## InSc2AlO6 in R3
LDA results
CBM effective mass: 0.49 m0